Calculated properties

A Zn atom (bonded to 4 O; 3.43 Å from the defect) at an O vacancy holding one H (charge +1; as H on metal; the missing O was bonded to 2 Ga and 1 Zn; nearest metals Zn at 2.2 Å, Ga at 2.2 Å, Ga at 2.4 Å, Zn at 2.8 Å and Ga at 3.2 Å) in a-InGaZnO4 was studied in HSE06 on r2SCAN geometries (remark: such values missed their lab check; a learned potential made the glass), where its ⁶⁷Zn quadrupole coupling constant (C_Q) equals 20.4 MHz.